Computed values

TASK gives oxygen interstitial near the heterointerface of an amorphous HfO2 film on amorphous In3GaZn2O8 (at a depth of 5.1 Å in amorphous HfO2 from interface 1, bonded to 2 Hf + 1 O for q = 0 and to 3 Hf for q = -2) (remark: one site in one model; the same calculation in HSE06 missed its lab check) a defect level (0/-2) above EV of a-In3GaZn2O8 of 0.25 eV.

r2SCAN predicts that substitutional N on an O site near the amorphous Al2O3/amorphous In3GaZn2O8 interface (distance from interface 1 into the amorphous In3GaZn2O8: 6.9 Å) (remark: one site in one model; the glass itself may hold the carrier; includes a wider rearrangement of the stack; the same calculation in HSE06 missed its lab check) has a defect level (+5/+3) above EV of a-In3GaZn2O8 of 0.63 eV and a defect level (+3/-1) above EV of a-In3GaZn2O8 of 0.80 eV.